Simulation summary

Calculations on Ce$_3$Pt$_3$Sb$_4$ (space group I$\bar{4}$3d) with r2SCAN+rVV10 yield an energy of formation of -1.17 eV per atom.
With r2SCAN+rVV10, with independent particles, we obtain for GaSnSb (space group I4mm) (gap: HSE06, wavelength: 193, period: 100, width: 30, height: 150) a film's refractive index n at 193 nm of 0.43 and a film's extinction coefficient k at 193 nm of 2.24.
With r2SCAN meta-GGA, we obtain for L12 Ni$_3$Cu a largest atomic moment of 0.62 μB, a magnetisation of 0.47 T, a size of the spin polarisation at Fermi level of 62 % and a lead of parallel spins over the best other order of 52 meV per magnetic atom.
Calculations on lanthanum oxytelluride (space group P$\bar{3}$m1) with HSE06 with spin-orbit coupling yield an excess of the least direct gap over the band gap by HSE06 with spin-orbit coupling of 0.13 eV and a narrowing of HSE06's band gap by spin-orbit coupling of 0.29 eV.
With G0W0 with spin-orbit coupling, we obtain for Bi2WO6 (space group Aea2) a computed band gap of 3.62 eV.
With r2SCAN+rVV10, we obtain for Cs3Au3P2 (space group R-3m) a density of 6.99 g/cm³, an energy above competing phases of -64 meV/atom and a cohesive energy of 3.21 eV/atom.
With r2SCAN meta-GGA, we obtain for SrAl2SiO3N2 (space group P212121) a lattice thermal conductivity along a at 300 K by the Boltzmann equation in r2SCAN of 3.08 W/(m K), a lattice thermal conductivity along b at 300 K by the Boltzmann equation in r2SCAN of 3.11 W/(m K), a lattice thermal conductivity along c at 300 K by the Boltzmann equation in r2SCAN of 2.28 W/(m K), a free path beyond which half of the heat is carried at 300 K by the Boltzmann equation in r2SCAN of 8.4 nm, a mean lattice thermal conductivity with one isotope of each element at 300 K by the Boltzmann equation in r2SCAN of 2.86 W/(m K) and a share of the heat-carrying phonons' scattering that is by four-phonon collisions at 300 K by the Boltzmann equation in r2SCAN of 10.7 %.
Calculations on Pt7Sb (space group Fm-3m) with linear response in r2SCAN yield an electron-phonon coupling λ of 0.68.
With r2SCAN meta-GGA, we obtain for Ba$_2$InO$_3$F (space group P4/nmm) a bulk modulus of 91 GPa.
Calculations on NiPd$_2$Te$_2$ (space group Ibam) with r2SCAN+rVV10 yield a computed band gap of 0.00 eV.
Calculations on chalcopyrite-type NaPN$_2$ with TASK yield a computed excess of the least direct gap over the band gap in TASK of 0.08 eV.
In experiments on ZnO (P63mc), the electronic permittivity is 3.72. With r2SCAN with independent particles and HSE06's gap, we obtain for zinc(II) oxide a spread of the onset of absorption between polarisations of 0.09 eV, an electronic permittivity by independent particles of 3.78, a limiting solar efficiency of a film 500 nm thick of 11.9 % and an absorption coefficient at 589 nm of 0.00 per μm.